Calculated properties

MIM capacitor stack with an amorphous SiO2 dielectric and Pt(111) electrodes, interface no. 1 by DFT-PBEsol (remark: one small model of the interface; the same calculation in HSE06 failed its lab check on electron barriers) => hole Schottky barrier height at the metal/oxide interface 2.49 eV
MIM capacitor stack with an amorphous HfO2 dielectric, TaN(001) electrodes and 4.8 added O atoms per nm², interface no. 2 by DFT-HSE06 (remark: one small model of the interface; this method failed its lab check on electron barriers) => hole Schottky barrier height at the metal/oxide interface 4.04 eV
TiN(001)/amorphous HfO2/TiN(001) MIM structure, interface no. 2 by LAK (remark: one small model of the interface; the same calculation in HSE06 failed its lab check on electron barriers) => hole Schottky barrier height at the metal/oxide interface 3.86 eV
stack of amorphous HfO2 and amorphous SiO2 between TiN(001) electrodes with 1.7 more O per nm², interface 2 (with the amorphous SiO2) by DFT-HSE06 (remark: one small model of the interface; this method failed its lab check on electron barriers) => hole Schottky barrier height at the metal/oxide interface 4.47 eV
stack of orthorhombic Hf0.5Zr0.5O2 between TiN(111) electrodes, interface no. 2 by LAK (remark: one small model of the interface; the same calculation in HSE06 failed its lab check on electron barriers) => hole Schottky barrier height at the metal/oxide interface 4.04 eV
stack of monoclinic ZrO2(010) between TiN(001) electrodes with 5.5 more O per nm², interface no. 1 by LAK (remark: one small model of the interface; the same calculation in HSE06 failed its lab check on electron barriers) => hole Schottky barrier height at the metal/oxide interface 2.86 eV
MIM capacitor stack with an amorphous HfO2 dielectric and W(110) electrodes, interface no. 2 by DFT-r2SCAN (remark: one small model of the interface; the same calculation in HSE06 failed its lab check on electron barriers) => hole Schottky barrier height at the metal/oxide interface 3.30 eV